Simulation summary

Q: What does r²SCAN give for Al2GeO4F2 (Pnma)?
A: The aluminum electric field gradient (V$_{zz}$) is -1.03 ×10²¹ V/m², the (V$_{xx}$ − V$_{yy}$)/V$_{zz}$ at the Al site is 0.08, the unsigned quadrupole coupling constant (QCC) of Al is 3.65 MHz, the frequency of the uppermost Al NQR line is 1.09 MHz, the germanium electric field gradient (V$_{zz}$) is -1.96 ×10²¹ V/m² and the (V$_{xx}$ − V$_{yy}$)/V$_{zz}$ at the Ge site is 0.33.

Q: What does r²SCAN give for hexagonal HfRuP?
A: The real part of the relative permittivity at 633 nm is 14 and the imaginary part of the relative permittivity at 633 nm is 19.

Task: estimate the r²SCAN result for La4Co3Al16 (P4/mmm).
Answer: elastic modulus c$_{11}$ 174 GPa, elastic modulus c$_{12}$ 53.0 GPa, elastic modulus c$_{13}$ 34.5 GPa, elastic modulus c$_{33}$ 178 GPa, elastic modulus c$_{44}$ 59.1 GPa and elastic modulus c$_{66}$ 76.6 GPa

Task: estimate the r2SCAN+rVV10 result for La$_4$Mn$_3$Sb$_8$ (I$\bar{4}$2m).
Answer: N(E$_F$) 0.29 per eV per atom

Q: What does r²SCAN give for CuScS2 (P3m1)?
A: The conduction-band effective mass is 0.86 m_0.

Q: What does r²SCAN give for Ba$_6$PdPtAu$_2$ (R3)?
A: The electronic density of states N(E$_F$) with SO coupling is 0.46 per eV per atom.

Q: What does r2SCAN+rVV10 give for OsC$_3$O$_3$I$_2$ (C2/m)?
A: The shortest C–O bond length is 1.14 angstrom, the shortest Os–C bond length is 1.89 angstrom and the shortest Os–I bond length is 2.77 angstrom.

Task: estimate the r²SCAN result for Sc4NiCu2Ga (R-3m).
Answer: ratio of absorption cross-section to particle volume for a small sphere suspended in water at wavelengths of 400 to 700 nm 19 μm²/μm³ and ratio of absorption cross-section to particle volume for a small sphere suspended in water at wavelengths of 700 to 1350 nm 11 μm²/μm³

Task: estimate the r²SCAN result for TiCo$_4$Zn$_3$ (I4/mmm).
Answer: maximum spin moment within an atomic sphere 1.32 μB and energy by which the best altermagnetic configuration is favored over the best non-altermagnetic one -29 meV per magnetic atom

Task: estimate the r²SCAN result for TiFe4Si3 (P4/mmm).
Answer: K/G 1.54, speed of sound (longitudinal) 8.45 km s⁻¹, transverse speed of sound 4.99 km s⁻¹, Debye velocity 5.53 km s⁻¹, Debye temperature θ$_D$ 747 K and minimum phonon thermal conductivity 2.1 W/(m K)

Q: What does r²SCAN give for La$_3$ScIn$_4$ (P4/mmm)?
A: The indium 5s occupation number per atom is 1.2, the In 5s-band center vs. E$_F$ (occupied states) is -5.50 eV, the indium 5p occupation number per atom is 2.1 and the In 5p-band center vs. E$_F$ (occupied states) is -1.79 eV.

Task: estimate the HSE06 result for La$_4$N$_2$SeS$_2$ (C2/m).
Answer: theoretical E$_g$ 1.67 eV

Task: estimate the r²SCAN result for Sr$_4$YbF$_{10}$ (I4/mmm).
Answer: ytterbium 5d occupation number per atom 0.6, Yb 5d-band center vs. E$_F$ (occupied states) -8.96 eV, ytterbium 4f occupation number per atom 13.7, Yb 4f-band center vs. E$_F$ (occupied states) -0.13 eV, fluorine 2p occupation number per atom 5.7 and F 2p-band center vs. E$_F$ (occupied states) -8.36 eV

Task: estimate the r²SCAN result for PrCoGe (P4/nmm) (remark: 4f levels left out).
Answer: theoretical E$_g$ 0.00 eV

Q: What does r²SCAN give for Ni$_4$PdAu (F$\bar{4}$3m)?
A: The electronic density of states N(E$_F$) with SO coupling is 0.89 per eV per atom.

Q: What does r2SCAN shifted to the HSE06 gap give for titanium dioxide (P3$_1$21)?
A: The n$_∞$ is 1.83, the electronic dielectric constant is 3.33, the 589 nm refractive index is 1.87, the long-wavelength birefringence is 0.016, the birefringence at 589 nm is 0.019 and the Abbe value is 25.
In experiments on TiO2 (anatase, I41/amd), the refractive index is 2.52. In experiments on TiO2 (rutile, P42/mnm), the electronic permittivity is 7 (single crystal, direction not clearly stated) and the size of the birefringence is 0.287 (mean value).

Q: What does r²SCAN give for Y$_2$IrGa (P2$_1$/m)?
A: The elastic modulus c$_{44}$ is 30.2 GPa, the elastic modulus c$_{55}$ is 18.8 GPa, the elastic modulus c$_{66}$ is 40.7 GPa, the elastic modulus c$_{15}$ is -3.7 GPa, the elastic modulus c$_{25}$ is 0.5 GPa and the elastic modulus c$_{35}$ is -3.0 GPa.

Task: estimate the r2SCAN+U result for Bi$_2$FePd$_3$O$_8$ (P$\bar{1}$).
Answer: formation enthalpy -1.12 eV/atom

Q: What does r²SCAN give for Mg$_5$PdPb (P4/mmm)?
A: The ratio of absorption cross-section to particle volume for a small sphere suspended in water at wavelengths of 400 to 700 nm is 9.8 μm²/μm³ and the ratio of absorption cross-section to particle volume for a small sphere suspended in water at wavelengths of 700 to 1350 nm is 4.1 μm²/μm³.

Task: estimate the r²SCAN result for CuCrZrS$_4$ (P2).
Answer: average volume per atom 18.7 Å3/atom

Q: What does r²SCAN give for PtGeS (Pca2$_1$)?
A: The hydrostatic pressure coefficient of the energy gap is 27.0 meV/GPa, the theoretical dE_g/d ln V is -3.98 eV, the theoretical volume deformation potential of the minimum direct band gap is -4.56 eV and the modulus of hydrostatic compression is 147 GPa.

Task: estimate the HSE06 result for Ca4Al6O12Te (I-43m).
Answer: theoretical minimum direct band gap 4.19 eV, theoretical band gap including spin-orbit coupling 3.98 eV and theoretical E$_g$^dir (with SOC) 3.98 eV

Task: estimate the r²SCAN result for Na2HfSi4O11 (C2/c).
Answer: electron density-of-states effective mass 0.52 m_0, conduction band effective density of states N$_c$ at 300 K 9.4e+18 per cm³, energy separation to the next conduction band 1.05 eV, hole effective mass 6.3 m_0, density of states effective mass of holes 6.4 m_0 and 300 K effective density of valence-band states N$_V$ 4e+20 per cm³

Q: What does r²SCAN give for Nd$_2$Zn$_3$Ge$_6$ (Cmcm)?
A: The real part of the relative permittivity at 633 nm is 8.9 and the imaginary part of the relative permittivity at 633 nm is 25.